monoclinic Zn2Ag3CuSr4 in Cm, +2% (001) biaxial strain | r2SCAN meta-GGA | density of states within about 0.2 eV of the Fermi level 0.481 states/eV per atom | energy relative to the unstrained cell 4.733 meV/atom | mean in-plane stress, positive in tension 1.304 GPa
hexagonal AlZrHf in P6_3/mmc | HSE06 hybrid DFT | density of states within about 0.2 eV of the Fermi level 0.735 states/eV per atom | shear modulus (Hill average) 63.35 GPa | Young's modulus (Hill average) 160.1 GPa | elastic constant C11 199.6 GPa | elastic constant C12 101.7 GPa | elastic constant C13 53.83 GPa
orthorhombic Zr3GeAs in Cmcm | HSE06 hybrid DFT | density of states within about 0.2 eV of the Fermi level 0.502 states/eV per atom | shear modulus (Hill average) 45.05 GPa | Young's modulus (Hill average) 120.2 GPa | Poisson's ratio (Hill average) 0.334 | longitudinal speed of sound in a polycrystal 5.202 km/s | transverse speed of sound in a polycrystal 2.599 km/s
hexagonal Al2PtHf6 in P-62m | WC | density of states within about 0.2 eV of the Fermi level 0.880 states/eV per atom